First-principles data

formula	space group	functional	remark	result
NbRb2F4	I4/mmm, No. 139	HSE06	doubtful: it relaxed to a cell whose proportions differ from the given one's by over 8%	volume per atom 19.7 Å³/atom
YLiS2	I-42d, No. 122	QSGW	-	calculated energy gap 5.19 eV